[DFT (PBEsol)] monoclinic Y6InTe5 (yttrium indium telluride) (C2/m), neutral vacancy on the yttrium sublattice (V_Y) (site 1 of 2), 36-atom host supercell: N(E) within ~0.4 eV of EF = 0.391 states/eV per atom
[HSE06 hybrid DFT] trigonal intermetallic La6RhSn2 (P31m): N(E) within ~0.4 eV of EF = 1.029 states/eV per atom
[r2SCAN+rVV10] monoclinic BaSrTl4S4 (barium strontium thallium sulfide) (P2/m): volume per atom = 29.9 Å³ per atom
[DFT-LDA] trigonal TaZrS2Te2 (P3m1), vanadium dopant on a tantalum site, site fraction 1/4 (remark: doubtful: it includes the strain energy of another functional's geometry): substitution energy E_sub = 0.44 eV
[r2SCAN meta-GGA] rhombohedral InGaAl2O6 (indium gallium aluminum oxide) (R-3): a = 5.081 angstrom, c lattice constant = 14.09 angstrom
[SG4] PtTeSe4, sheet: VBM depth below vacuum = 4.95 eV
[HSE06+D3(BJ)] orthorhombic Ta2MoVS8 (tantalum molybdenum vanadium sulfide) (Pmm2), neutral vacancy on the sulfur sublattice (v_S) (next to 1 Mo and 2 Ta), 24 atoms per supercell, pure elements as reference (remark: doubtful: it includes the strain energy of another functional's geometry): energy of formation = 3.73 eV
[DFT (PBEsol)] orthorhombic SnHg3Se4 (tin mercury selenide) (Pmn21) (remark: without LO-TO splitting): ω_max(Γ) = 172 cm^-1
[PET-OMat-S (machine-learned potential)] tetragonal intermetallic HfZr2Zn3(101) slab (P4/mmm), 12.4 Å thick film: E_surf = 1.65 J/m^2
[r2SCAN+SOC] cubic Te(001) slab (Pm-3m), 6.5 Å thick film (remark: doubtful): N(E) within ~0.2 eV of EF = 0.738 states/eV per atom
[HSE06 hybrid DFT] orthorhombic Ni2Zr2Ge3 (nickel zirconium germanide) (Cmcm), (010) facet, 8.5 Å thick film: N(E) within ~0.2 eV of EF = 0.363 states/eV per atom
[DD-r2SCANH] titanite-type CaGe2O5 (C2/c): computed largest energy gap near the Fermi level = 6.130 eV, computed E_gap (HOMO-LUMO) = 6.130 eV
[HSE12s] UCu2As2 (P-3m1), (11-20) surface, 4.0 Å film (remark: doubtful): electron affinity (EA) = 3.32 eV
[r2SCAN meta-GGA] orthorhombic intermetallic HfZr2Co (Cmc21): avg. distance from Hf to its 2 NNs = 2.538 angstrom
[AM05] monoclinic SnPb2ZnSe2S2 (P21/m): me* = 0.33 m0
[MACE-MPA-0 (machine-learned potential)] rhombohedral intermetallic Sc3Fe2Co7 (R-3m), osmium dopant on an iron site (Os_Fe), site fraction 1/6: substitution energy E_sub = 0.44 eV